Calculated properties

When amorphous Si54K30B16 oxide is calculated with r2SCAN+rVV10 (remark: a learned potential made the glass), the harmonic heat capacity (500 K) is 0.948 J/(g K) and the harmonic heat capacity (600 K) is 1.00 J/(g K).
When amorphous Si76B24 oxynitride with 40% N is calculated with r2SCAN+rVV10 (remark: a learned potential made the glass), the harmonic heat capacity (500 K) is 1.01 J/(g K) and the harmonic heat capacity (600 K) is 1.09 J/(g K).
We ran r2SCAN+rVV10 on melt-quenched amorphous zirconium lanthanum hafnium oxide (La/(Zr+La+Hf) = 0.3, Hf/(Zr+La+Hf) = 0.2) (remark: a learned potential made the glass) and found that its harmonic heat capacity (100 K) is 0.158 J/(g K), its harmonic heat capacity (150 K) is 0.236 J/(g K), its harmonic heat capacity (200 K) is 0.295 J/(g K), its harmonic heat capacity (250 K) is 0.337 J/(g K), its harmonic heat capacity (300 K) is 0.366 J/(g K) and its harmonic heat capacity (400 K) is 0.403 J/(g K).
When melt-quenched amorphous Ti/Si-doped HfO2 (13 cation % Ti and 10 cation % Si) is calculated with r2SCAN+rVV10 (remark: a learned potential made the glass), the harmonic heat capacity (500 K) is 0.369 J/(g K) and the harmonic heat capacity (600 K) is 0.382 J/(g K).
When melt-quenched amorphous Si0.341C0.659:H (9 at.% H, density 2.423 g/cm³) is calculated with r2SCAN+rVV10 (remark: a learned potential made the glass), the harmonic heat capacity (500 K) is 1.11 J/(g K) and the harmonic heat capacity (600 K) is 1.21 J/(g K).
When a-Fe-Ni-Hf (23 at.% Ni and 14 at.% Hf, balance Fe) is calculated with r²SCAN (remark: a learned potential made the glass), the harmonic heat capacity (500 K) is 0.329 J/(g K) and the harmonic heat capacity (600 K) is 0.332 J/(g K).
We ran r2SCAN+rVV10 on melt-quenched amorphous Te-Ge-Se (34 at.% Ge and 13 at.% Se, balance Te) (remark: a learned potential made the glass) and found that its harmonic heat capacity (500 K) is 0.240 J/(g K) and its harmonic heat capacity (600 K) is 0.241 J/(g K).
When melt-quenched amorphous zinc tin gallium oxide (Sn/(Zn+Sn+Ga) = 0.24, Ga/(Zn+Sn+Ga) = 0.2) is calculated with r2SCAN+rVV10 (remark: a learned potential made the glass), the harmonic heat capacity (100 K) is 0.204 J/(g K), the harmonic heat capacity (150 K) is 0.294 J/(g K), the harmonic heat capacity (200 K) is 0.364 J/(g K), the harmonic heat capacity (250 K) is 0.415 J/(g K), the harmonic heat capacity (300 K) is 0.452 J/(g K) and the harmonic heat capacity (400 K) is 0.498 J/(g K).
We ran r2SCAN+rVV10 on melt-quenched amorphous AlMgON (34.2 at.% Al, 8.5 at.% Mg, 52.1 at.% O and 5.2 at.% N) (remark: a learned potential made the glass) and found that its harmonic heat capacity (100 K) is 0.237 J/(g K), its harmonic heat capacity (150 K) is 0.415 J/(g K), its harmonic heat capacity (200 K) is 0.572 J/(g K), its harmonic heat capacity (250 K) is 0.700 J/(g K), its harmonic heat capacity (300 K) is 0.802 J/(g K) and its harmonic heat capacity (400 K) is 0.941 J/(g K).
We ran r2SCAN+rVV10 on melt-quenched amorphous silicon magnesium oxide (Si0.94Mg0.06O1.94) (remark: a learned potential made the glass) and found that its harmonic heat capacity (100 K) is 0.265 J/(g K), its harmonic heat capacity (150 K) is 0.416 J/(g K), its harmonic heat capacity (200 K) is 0.543 J/(g K), its harmonic heat capacity (250 K) is 0.650 J/(g K), its harmonic heat capacity (300 K) is 0.741 J/(g K) and its harmonic heat capacity (400 K) is 0.879 J/(g K).
We ran r2SCAN+rVV10 on melt-quenched amorphous titanium tantalum niobium oxide (Ta/(Ti+Ta+Nb) = 0.33, Nb/(Ti+Ta+Nb) = 0.3) (remark: a learned potential made the glass) and found that its harmonic heat capacity (100 K) is 0.173 J/(g K), its harmonic heat capacity (150 K) is 0.263 J/(g K), its harmonic heat capacity (200 K) is 0.333 J/(g K), its harmonic heat capacity (250 K) is 0.386 J/(g K), its harmonic heat capacity (300 K) is 0.426 J/(g K) and its harmonic heat capacity (400 K) is 0.479 J/(g K).
When melt-quenched amorphous gallium tin zinc zirconium oxide (Sn/(Ga+Sn+Zn+Zr) = 0.23, Zn/(Ga+Sn+Zn+Zr) = 0.18, Zr/(Ga+Sn+Zn+Zr) = 0.09) is calculated with r2SCAN+rVV10 (remark: a learned potential made the glass), the harmonic heat capacity (500 K) is 0.533 J/(g K) and the harmonic heat capacity (600 K) is 0.551 J/(g K).
We ran r2SCAN+rVV10 on melt-quenched amorphous S-As-Ge (15 at.% As and 6 at.% Ge, balance S) (remark: a learned potential made the glass) and found that its harmonic heat capacity (100 K) is 0.322 J/(g K), its harmonic heat capacity (150 K) is 0.415 J/(g K), its harmonic heat capacity (200 K) is 0.476 J/(g K), its harmonic heat capacity (250 K) is 0.514 J/(g K), its harmonic heat capacity (300 K) is 0.539 J/(g K) and its harmonic heat capacity (400 K) is 0.567 J/(g K).
When melt-quenched amorphous SiBMgAlON (19.9 at.% Si, 8.8 at.% B, 7.2 at.% Mg, 4 at.% Al, 48.1 at.% O and 12 at.% N) is calculated with r2SCAN+rVV10 (remark: a learned potential made the glass), the harmonic heat capacity (100 K) is 0.261 J/(g K), the harmonic heat capacity (150 K) is 0.427 J/(g K), the harmonic heat capacity (200 K) is 0.569 J/(g K), the harmonic heat capacity (250 K) is 0.688 J/(g K), the harmonic heat capacity (300 K) is 0.788 J/(g K) and the harmonic heat capacity (400 K) is 0.937 J/(g K).
When melt-quenched amorphous aluminum phosphorus silicon oxide (P/(Al+P+Si) = 0.25, Si/(Al+P+Si) = 0.14) is calculated with r2SCAN+rVV10 (remark: a learned potential made the glass), the harmonic heat capacity (100 K) is 0.251 J/(g K), the harmonic heat capacity (150 K) is 0.409 J/(g K), the harmonic heat capacity (200 K) is 0.546 J/(g K), the harmonic heat capacity (250 K) is 0.660 J/(g K), the harmonic heat capacity (300 K) is 0.754 J/(g K) and the harmonic heat capacity (400 K) is 0.892 J/(g K).
When melt-quenched amorphous zirconium bismuth titanium oxide (Bi/(Zr+Bi+Ti) = 0.3, Ti/(Zr+Bi+Ti) = 0.2) is calculated with r2SCAN+rVV10 (remark: a learned potential made the glass), the harmonic heat capacity (100 K) is 0.162 J/(g K), the harmonic heat capacity (150 K) is 0.240 J/(g K), the harmonic heat capacity (200 K) is 0.299 J/(g K), the harmonic heat capacity (250 K) is 0.343 J/(g K), the harmonic heat capacity (300 K) is 0.374 J/(g K) and the harmonic heat capacity (400 K) is 0.413 J/(g K).
We ran r2SCAN+rVV10 on melt-quenched amorphous Se-Ge-Te (21 at.% Ge and 11 at.% Te, balance Se) (remark: a learned potential made the glass) and found that its harmonic heat capacity (500 K) is 0.295 J/(g K) and its harmonic heat capacity (600 K) is 0.296 J/(g K).
When melt-quenched amorphous aluminum hafnium yttrium oxide (Hf/(Al+Hf+Y) = 0.33, Y/(Al+Hf+Y) = 0.17) is calculated with r2SCAN+rVV10 (remark: a learned potential made the glass), the harmonic heat capacity (100 K) is 0.151 J/(g K), the harmonic heat capacity (150 K) is 0.239 J/(g K), the harmonic heat capacity (200 K) is 0.313 J/(g K), the harmonic heat capacity (250 K) is 0.370 J/(g K), the harmonic heat capacity (300 K) is 0.414 J/(g K) and the harmonic heat capacity (400 K) is 0.472 J/(g K).
When melt-quenched amorphous aluminum titanium silicon lanthanum oxide (Ti/(Al+Ti+Si+La) = 0.33, Si/(Al+Ti+Si+La) = 0.17, La/(Al+Ti+Si+La) = 0.06) is calculated with r2SCAN+rVV10 (remark: a learned potential made the glass), the harmonic heat capacity (500 K) is 0.839 J/(g K) and the harmonic heat capacity (600 K) is 0.881 J/(g K).
When amorphous Hf70Si30 oxide is calculated with r2SCAN+rVV10 (remark: a learned potential made the glass), the harmonic heat capacity (100 K) is 0.131 J/(g K), the harmonic heat capacity (150 K) is 0.196 J/(g K), the harmonic heat capacity (200 K) is 0.248 J/(g K), the harmonic heat capacity (250 K) is 0.288 J/(g K), the harmonic heat capacity (300 K) is 0.320 J/(g K) and the harmonic heat capacity (400 K) is 0.362 J/(g K).
When amorphous Ga8Se62S30 is calculated with r2SCAN+rVV10 (remark: a learned potential made the glass), the harmonic heat capacity (500 K) is 0.378 J/(g K) and the harmonic heat capacity (600 K) is 0.381 J/(g K).
When melt-quenched amorphous La2O3 is calculated with r2SCAN+rVV10 (remark: a learned potential made the glass), the harmonic heat capacity (100 K) is 0.179 J/(g K), the harmonic heat capacity (150 K) is 0.246 J/(g K), the harmonic heat capacity (200 K) is 0.289 J/(g K), the harmonic heat capacity (250 K) is 0.315 J/(g K), the harmonic heat capacity (300 K) is 0.333 J/(g K) and the harmonic heat capacity (400 K) is 0.352 J/(g K).
We ran r2SCAN+rVV10 on melt-quenched amorphous titanium bismuth oxide (Ti0.82Bi0.18O1.91) (remark: a learned potential made the glass) and found that its harmonic heat capacity (100 K) is 0.197 J/(g K), its harmonic heat capacity (150 K) is 0.307 J/(g K), its harmonic heat capacity (200 K) is 0.394 J/(g K), its harmonic heat capacity (250 K) is 0.459 J/(g K), its harmonic heat capacity (300 K) is 0.506 J/(g K) and its harmonic heat capacity (400 K) is 0.567 J/(g K).
When melt-quenched amorphous niobium aluminum lanthanum oxide (Al/(Nb+Al+La) = 0.35, La/(Nb+Al+La) = 0.28) is calculated with r2SCAN+rVV10 (remark: a learned potential made the glass), the harmonic heat capacity (500 K) is 0.557 J/(g K) and the harmonic heat capacity (600 K) is 0.578 J/(g K).
We ran r2SCAN+rVV10 on melt-quenched amorphous GeSe3 (remark: a learned potential made the glass) and found that its harmonic heat capacity (100 K) is 0.217 J/(g K), its harmonic heat capacity (150 K) is 0.262 J/(g K), its harmonic heat capacity (200 K) is 0.284 J/(g K), its harmonic heat capacity (250 K) is 0.297 J/(g K), its harmonic heat capacity (300 K) is 0.304 J/(g K) and its harmonic heat capacity (400 K) is 0.312 J/(g K).
When amorphous Sn51Zn22W20Ga7 oxide is calculated with r2SCAN+rVV10 (remark: a learned potential made the glass), the harmonic heat capacity (500 K) is 0.440 J/(g K) and the harmonic heat capacity (600 K) is 0.456 J/(g K).
When amorphous Si58H42 at 1.839 g/cm³ is calculated with r2SCAN+rVV10 (remark: a learned potential made the glass), the harmonic heat capacity (100 K) is 0.345 J/(g K), the harmonic heat capacity (150 K) is 0.531 J/(g K), the harmonic heat capacity (200 K) is 0.693 J/(g K), the harmonic heat capacity (250 K) is 0.820 J/(g K), the harmonic heat capacity (300 K) is 0.917 J/(g K) and the harmonic heat capacity (400 K) is 1.05 J/(g K).
We ran r2SCAN+rVV10 on melt-quenched amorphous aluminum zirconium oxide (Zr/(Al+Zr) = 0.39) (remark: a learned potential made the glass) and found that its harmonic heat capacity (500 K) is 0.729 J/(g K) and its harmonic heat capacity (600 K) is 0.762 J/(g K).
When amorphous Ge5Te80Se15 is calculated with r2SCAN+rVV10 (remark: a learned potential made the glass), the harmonic heat capacity (100 K) is 0.176 J/(g K), the harmonic heat capacity (150 K) is 0.194 J/(g K), the harmonic heat capacity (200 K) is 0.201 J/(g K), the harmonic heat capacity (250 K) is 0.205 J/(g K), the harmonic heat capacity (300 K) is 0.207 J/(g K) and the harmonic heat capacity (400 K) is 0.209 J/(g K).
We ran r2SCAN+rVV10 on melt-quenched amorphous SiAlON (34.8 at.% Si, 2.6 at.% Al, 40.7 at.% O and 21.9 at.% N) (remark: a learned potential made the glass) and found that its harmonic heat capacity (500 K) is 0.968 J/(g K) and its harmonic heat capacity (600 K) is 1.04 J/(g K).
When amorphous Ge23Se68Te9 is calculated with r2SCAN+rVV10 (remark: a learned potential made the glass), the harmonic heat capacity (500 K) is 0.298 J/(g K) and the harmonic heat capacity (600 K) is 0.300 J/(g K).
When melt-quenched amorphous AlHfON (24 at.% Al, 18.1 at.% Hf, 28.9 at.% O and 28.9 at.% N) is calculated with r2SCAN+rVV10 (remark: a learned potential made the glass), the harmonic heat capacity (500 K) is 0.449 J/(g K) and the harmonic heat capacity (600 K) is 0.470 J/(g K).